First-principles data

According to r2SCAN, a dilute Se solute in InHf3N2 (space group P63/mmc) has an enthalpy of solution of Se substituting for N of 0.63 eV, a solution energy of Se on the N site at saturation of 2.92 eV and a volume change per Se atom substituting for N of 17.2 Å3.

At the r2SCAN level, Se in dilute solid solution in GaNZr2 (space group P63/mmc, #194) shows an enthalpy of solution of Se substituting for N of 0.28 eV, a solution energy of Se on the N site at saturation of 2.81 eV and a volume change per Se atom substituting for N of 17.0 Å3.

At the PBEsol level, Se in dilute solid solution in HfN2Ta (space group Pbcm, #57) shows an enthalpy of solution of Se substituting for N of 3.41 eV, a solution energy of Se on the N site at saturation of 4.60 eV and a volume change per Se atom substituting for N of 14.4 Å3.

At the r2SCAN level, a dilute Se solute in ZrTi7N8 (space group Fm-3m) shows an enthalpy of solution of Se substituting for N of 1.41 eV, a solution energy of Se on the N site at saturation of 3.53 eV and a volume change per Se atom substituting for N of 15.1 Å3.